Calculated properties

At the r2SCAN+rVV10 level, LaPd4Bi4 (I4/m) shows a K_0 of 68 GPa.

According to r2SCAN, SrPtZn2Al (Imm2) has a reflectance at a wavelength of 450 nm of 66 %, a reflectance at a wavelength of 550 nm of 73 %, a reflectance at a wavelength of 633 nm of 74 % and a reflectance at a wavelength of 650 nm of 74 %.